| Crystal | Functional | Remark | Result |
|---|---|---|---|
| I4/mcm CoSn2(110) on R-3c LaAlO3(10-11) | r2SCAN+rVV10 | this method failed a lab check: work of separation | W_sep 0.81 J m⁻² |
| Si₃N₄(101̄0) [P31c] deposited on LaAsTe(001) [Pnma] | r2SCAN+rVV10 | - | W_sep 1.94 J m⁻²; d_min (film–substrate) 2.37 Å; interfacial dipole shift 0.12 eV |
| P-3m1 CaMg2Sb2(0001) on Pnma BaCl2(001) | r2SCAN+rVV10 | - | W_sep 0.77 J m⁻²; d_min (film–substrate) 2.48 Å; interfacial dipole shift 1.02 eV |
| ZnGeN₂(010) [Pna2₁] deposited on BaSb₂O₆(101̄2) [P3̄1m] | r2SCAN+rVV10 | - | W_sep 1.59 J m⁻²; d_min (film–substrate) 1.82 Å; interfacial dipole shift 0.65 eV |